WMoSe2Te2 in P-6m2 by MACE-MPA-0+D3(BJ) (machine-learned potential) -> volume 22 Å³/atom
ScGa4AlN6 in P3m1 by DFT-r2SCAN -> mean electron effective mass 0.22 m_e